First-principles data

| Crystal | Space group | Method | Result |
|---|---|---|---|
| Ga2Pt4Y3 | No. 12 | r²SCAN | Y 4d electron count per atom (filled states) 1.9; barycentre of the filled part of the Y 4d band referenced to the Fermi energy -2.87 eV; Pt 5d electron count per atom (filled states) 9.0; barycentre of the filled part of the Pt 5d band referenced to the Fermi energy -3.40 eV; Ga 4s electron count per atom (filled states) 1.2; barycentre of the filled part of the Ga 4s band referenced to the Fermi energy -6.90 eV |
| LaPbBr5 | No. 11 | r2SCAN+rVV10 | Pb 6s electron count per atom (filled states) 2.0; band center ε_6s − E_VBM of occupied Pb states -6.15 eV; Pb 6p electron count per atom (filled states) 1.4; La 5d electron count per atom (filled states) 1.7; La 4f electron count per atom (filled states) 0.2; band center ε_4f − E_VBM of occupied La states -1.19 eV |
| PbAgNa2F6 | No. 146 | r²SCAN | F 2p electron count per atom (filled states) 5.7; barycentre of the filled part of the F 2p band referenced to the Fermi energy -3.72 eV |
| Ni2CoScC | No. 123 | r²SCAN | Sc 3d electron count per atom (filled states) 1.9; barycentre of the filled part of the Sc 3d band referenced to the Fermi energy -2.78 eV; Co 3d electron count per atom (filled states) 7.7; barycentre of the filled part of the Co 3d band referenced to the Fermi energy -2.56 eV; Ni 3d electron count per atom (filled states) 8.7; barycentre of the filled part of the Ni 3d band referenced to the Fermi energy -2.39 eV |